Calculated properties

trigonal Pb₅SnSe₆ [#162] | DFT-PBEsol (remark: without LO-TO splitting) | top optical phonon 146 cm-1